Simulation summary

SrAgGa3 (I4mm); PBEsol; bulk elastic modulus 61 GPa
NaLi₃HfS₄ (P4̄3m, no. 215); MACE-MPA-0 (machine-learned potential); cell volume per atom 25.2 A^3/atom
TaMoGe₂Si₂ (C2/m, no. 12); PBEsol; intrinsic resistivity at 300 K 16.8 μΩ cm
K₂Ca₂SbAs (P4mm, no. 99); PBEsol; CBM effective mass 0.24 m0
SrCaO2 (R-3m), -3% biaxial strain in the (11-20) plane; PBEsol (remark: without LO-TO splitting); maximum zone-center phonon frequency (no LO-TO splitting) 469 cm^-1
In₄Ga₂As₃Sb₃ (P3m1, no. 156); HISS; cell volume per atom 29.3 A^3/atom
CsRbMg₂Sb₂ (P4mm, no. 99); r²SCAN; cell volume per atom 35.7 A^3/atom
Ti₆AgTe₂ (P6̄2m, no. 189); AM05; cell volume per atom 17.8 A^3/atom
Cd₇S₄Se₃ (R3m, no. 160); PET-OMat-S (machine-learned potential); frequency of the lowest Γ-point optical mode (negative values denote imaginary frequencies) 20.75 cm^-1; κ_l,avg (300 K) 6.124 W/m-K; phonon thermal conductivity perpendicular to the c-axis at room temperature 6.230 W/m-K; c-axis phonon thermal conductivity κ_ph at room temperature 5.912 W/m-K; mean κ_lat of the monoisotopic crystal at room temperature 6.267 W/m-K
TiTaRuAl (Pmmm, no. 47); HISS; frequency of the lowest Γ-point optical mode (negative values denote imaginary frequencies) 144.5 cm^-1
AgIO₃ (silver(I) iodate) (R3m, no. 160); LDA; CBM effective mass 0.55 m0
ZrNBr (zirconium nitride bromide) (P4/nmm, no. 129); r²SCAN; computed direct band gap 2.675 eV
Nb₃In (Pm3̄n, no. 223), -1% biaxial strain in the (110) plane; r²SCAN; DOS within ~0.2 eV of E_F 1.373 states/eV per atom; energy difference ΔE with respect to the unstrained lattice -0.438 meV atom⁻¹; avg. in-plane stress (+ = tension) -0.392 GPa
Y2AsO2 (I4/mmm); SevenNet-l3i5 (machine-learned potential); cell volume per atom 18.7 A^3/atom
Cs₂SrCd₂S₄ (C2/m, no. 12), on the lattice of Cs2SrZn2S4; PBEsol; frequency of the lowest Γ-point optical mode (negative values denote imaginary frequencies) 50.24 cm^-1; relative permittivity ε_r (electronic contribution, averaged over directions) 4.933; direction-averaged n(0) 2.221
AgBi₃S₆ (P1̄, no. 2); PBEsol (remark: without LO-TO splitting); maximum zone-center phonon frequency (no LO-TO splitting) 332 cm^-1